Simulation summary

The (10-10) surface of Sc4AgZn2Al (R-3m) (5.5 Å film) was studied in DFT (r2SCAN), where its computed energy gap equals 0.00 eV.
Within rVV10, a Ni dopant on a Ti site (NiTi) in TiBr<sub>2</sub>I (Cmcm, orthorhombic) (1 in 8) is found to have an a-axis length of 11.38 Å, a b-axis lattice constant of 6.984 Å, a unit cell dimension c of 6.164 Å, an average bond length at the dopant site (8 nearest neighbors) of 2.768 Å and a ΔV/V (per-atom volumes) of -0.237 %.